First-principles data

Crystal & Case & Functional & Remark & Result \\
\hline
amorphous SiO2 surface with an OH density of 4.1 nm⁻² & reaction [C2H3O2]* + WF6 → F* + [C2H3O2]WF5 at a full inhibitor layer of acetic acid (bound by AcOH + OH* → C2H3O2* + H2O; 3.4 per nm²), less one molecule per cell,, 1.45 nm² periodic slab, gas held at 10 Pa & transition-state theory on optB88-vdW//r2SCAN+rVV10 & not checked against measurements; an unconfirmed saddle; one patch of a glass that a learned potential made; the slab has a lower form; with estimated vibrations & log k (base 10, k in s⁻¹) for the surface reaction from the adsorbed state at 400 °C 3.4 \\
Ga2O3 with an amorphous structure & Ga atom (bonded to 5 O; 2.81 Å from the defect) at an O vacancy holding two H (charge +2; as one H on metal and a hydroxyl; the missing O was bonded to 3 Ga; nearest metals Ga at 1.8 Å, Ga at 1.9 Å, Ga at 2.4 Å, Ga at 3.1 Å and Ga at 3.5 Å) & HSE06 on r2SCAN geometries & such values missed their lab check; a learned potential made the glass & C_Q(⁷¹Ga) 16.9 MHz \\